Calculated properties

Task: estimate the r²SCAN result for zirconium silicide (Zr₃Si) in P4₂/n, #86 (600 K).
Answer: median mean free path of heat carriers 27 nm, median group velocity vg of the heat carriers 2.9 km/s and τ_median of heat-conducting phonons 9.4 ps